Computed values

According to r2SCAN, Ti$_4$Ir$_3$Cu intermetallic in #69 has a shortest Ti–Ir distance of 2.66 Å and a shortest Ti–Cu distance of 2.68 Å.